DFT results

| Formula | Space group | Case | Method | Remark | min. optical phonon freq. at Γ (imag. as negative) [1/cm] |
|---|---|---|---|---|---|
| Cu4NiCo3 | C2 | - | EAM (force field) | - | 122.1 |
| Ti3SnO8 | Immm | - | DFT-PBEsol | doubtful: two programs disagree under PBEsol | -59.16 |
| Al2TlCSb | P4mm | - | rev-vdW-DF2 | - | 39.74 |
| Cd2SeTe | P-4m2 | - | WC | - | 36.19 |
| CaF2-type Ga2Pt | - | - | SevenNet-0 (machine-learned potential) | - | 130.9 |
| Al4N3P | P-6m2 | - | PET-OMat-S+D3(BJ) (machine-learned potential) | - | -413.2 |
| Sn2TlCuP4 | I-4 | - | PET-MAD-S 1.6 (machine-learned potential) | - | 67.80 |
| LaTeCl | P4/nmm | - | DFT-PBEsol | - | 60.95 |
| graphite (C) | P63/mmc | - | rVV10 | doubtful | 34.68 |
| ilmenite-type SnZnO3 | - | +1.5% biaxial strain parallel to (0001), zero out-of-plane strain | PET-OMat-S (machine-learned potential) | - | 101.5 |
| AlFe2Mo | Fm-3m | - | MACE-MPA-0 (machine-learned potential) | - | 182.1 |
| cubic AlLaO3 | - | +1% axial strain in the [110] direction | DFT-PBE | - | 121.9 |